Formula & Space group & System & Functional & Result \\
\hline
MoReS2Te2 & Imm2, orthorhombic & biaxial ε_∥ = +1.5%, (001) plane & PBE & longest S–X distance (X = first-shell neighbor) 2.358 Å; lattice strain perpendicular to the (001) planes -1.879 % \\
Fe2SbBr & R-3m, rhombohedral & - & PBEsol & formation energy from the elements 0.45 eV atom⁻¹ \\